According to r2SCAN with HSE06 band edges, a La atom occupying a Ca lattice site in Ca2 O7 Sb2 in Imma, orthorhombic (4c site (0.25, 0.25, 0.25), most favorable growth conditions for this defect) has a formation energy with Fermi level at valence band top (charge +1) of -3.16 eV, a formation energy with Fermi level at valence band top (charge 0) of 0.61 eV and a formation energy with Fermi level at valence band top (charge -1) of 4.98 eV. According to r2SCAN with HSE06 band edges, a Ge atom occupying a P lattice site in β-ZnP2 in P2_1/c, monoclinic (4e (0.08, 0.74, 0.89), under optimal growth conditions for forming this defect) (remark: further charges may be stable) has a formation energy with Fermi level at valence band top (charge 0) of 0.90 eV and a formation energy with Fermi level at valence band top (charge -1) of 1.88 eV. According to r2SCAN with HSE06 band edges, a Ga-site vacancy in Ag1 Ga1 S2 in Pna2_1, orthorhombic (at the defect's most favorable μ limit) (remark: further charges may be stable) has a formation energy with Fermi level at valence band top (charge -3) of 6.43 eV. At the r2SCAN with HSE06 band edges level, Pm on Ca's site in Sr4CaO5 in I4/m (in the growth that favours it most) (remark: further charges may be stable) shows a formation energy with Fermi level at valence band top (charge +1) of -4.30 eV and a formation energy with Fermi level at valence band top (charge 0) of 0.57 eV. According to r2SCAN+rVV10 with HSE06 band edges, a Se-site vacancy in ordered SiSe0.5S1.5 in Cm, monoclinic (at the defect's most favorable μ limit) has a formation energy with Fermi level at valence band top (charge 0) of 1.62 eV, a formation energy with Fermi level at valence band top (charge -1) of 4.82 eV and a formation energy with Fermi level at valence band top (charge -2) of 8.79 eV. At the r2SCAN with HSE06 band edges level, a Si-site vacancy in β-NaFeO2-type MgSiN2 (at the defect's most favorable μ limit) shows a formation energy with Fermi level at valence band top (charge +2) of 4.96 eV, a formation energy with Fermi level at valence band top (charge +1) of 6.44 eV, a formation energy with Fermi level at valence band top (charge -3) of 16.74 eV and a formation energy with Fermi level at valence band top (charge -4) of 21.30 eV. At the r2SCAN+rVV10 with HSE06 band edges level, a Li atom occupying a Hg lattice site in metacinnabar (HgS) (at the defect's most favorable μ limit) shows a formation energy with Fermi level at valence band top (charge +1) of 0.71 eV, a formation energy with Fermi level at valence band top (charge 0) of 0.70 eV and a formation energy with Fermi level at valence band top (charge -1) of 0.74 eV. At the r2SCAN with HSE06 band edges level, a S atom occupying an O lattice site in beta-SbO2 in C2/c, monoclinic (Wyckoff position 8f (0.19, 0.45, 0.68), at the chemical potential limit most favorable to the defect) shows a formation energy with Fermi level at valence band top (charge -2) of 8.50 eV.